Simulation summary

the reaction Co(CH2CHCH2)(CO)3* → Co(CH2CHCH)(CO)3* + H* on Co/Si-terminated CoSi(100) | optB88-vdW//rev-vdW-DF2 (remark: this method puts whole depositions too far uphill) | Δ$_{r}$E for separately adsorbed species -0.21 eV